ordered Sr0.5Ca0.5NiAl3 (space group Amm2, #38), in the SrCaPt2Al6 lattice; r2SCAN+rVV10; density of states within about 0.2 eV of the Fermi level: 0.494 states/eV per atom
Li1 O2 Sc1 (space group R-3m, #166); PBEsol; lowest optical phonon at the zone centre (negative if imaginary): -134.0 cm⁻¹; mean electronic relative permittivity: 3.769; long-wavelength refractive index (mean over directions): 1.941; birefringence (extraordinary less ordinary index): -0.296
Hg3 Pb2 Rb2 S8 (space group P-1, #2); PBEsol; electron effective mass: 0.47 m_e
O12 Ti3 Y4 (space group R-3, #148); WC; electron effective mass: 1.62 m_e